DFT results

C49 ZrSi₂(001) surface, 7.4 Å thick film
functional: LDA
work function Φ: 4.53 eV
expt.: ZrSi2 (Cmcm): work function = 4.1 eV

quartz-type GeO₂(0001) surface, 9.4 Å thick film
functional: HSE06@PBE
VBM depth below vacuum: 9.48 eV

WSeTe (P-3m1, No. 164), isolated sheet, layer number N = 1
functional: HSE06@PBE
remark: doubtful
conduction band minimum below the vacuum level: 3.57 eV

SnGaTe₂(110) surface (P4/mmm, No. 123), 6.1 Å thick film
functional: r2SCAN
work function Φ: 4.45 eV